HSE06 predicts that Mg1 O9 P3 (Cc, #9) has a maximum absolute site-projected moment within O spheres of 0.35 μB.